Simulation summary

CaSc2O4 in Fd-3m, Co on Sc's site; r²SCAN with HSE06 band edges (remark: further charges may be stable); E_ZPL (electron capture, initial charge +1) 3.78 eV; reorganisation energy λ for electron capture by a centre of charge +1 0.78 eV; ⟨ħω⟩ (e⁻ capture, initial q = +1) 71 meV; lower bound on the Huang–Rhys factor S for electron capture in charge state +1 11.0; classical activation energy for non-radiative electron capture by a centre of charge +1 2.88 eV; emission peak energy for radiative electron capture in charge state +1 3.00 eV
α-AlF3, S dopant on a F site; r²SCAN with HSE06 band edges (remark: further charges may be stable); trap level Et − Ev (-/0) 6.50 eV; trap depth Ec − Et (-/0) 4.01 eV
hexagonal AlZr4N3 in P6_3/mmc; DFT (r2SCAN); minimum zirconium–nitrogen bond distance d_min 2.26 Å; minimum aluminum–zirconium bond distance d_min 2.98 Å
orthorhombic CsOH in Pnma, H self-interstitial; r²SCAN with HSE06 band edges; trap level Et − Ev (-/+) 3.87 eV; trap depth Ec − Et (-/+) 1.56 eV
monoclinic BiCuO2 in C2/m, (1 1 1)-oriented surface, O termination above O and Bi2Cu2; DFT (r2SCAN); occupied surface-state energy relative to the VBM 0.22 eV; tensile surface stress τ averaged over in-plane directions 1.1 N/m
GdOF in R-3m, (01-12) surface, ending in OF over Gd, from the bulk band edges; DFT (r2SCAN); ionization potential 6.60 eV
orthorhombic Si2N2O, Cu_i migration, singly positive; hybrid DFT (HSE06) (remark: this method missed its lab check); migration energy Em parallel to [0 0 1] 0.25 eV
monoclinic KHgSbS3 in C2/c, (0 0 1)-oriented surface, K termination above Sb; r²SCAN+rVV10; tensile surface stress τ averaged over in-plane directions -0.1 N/m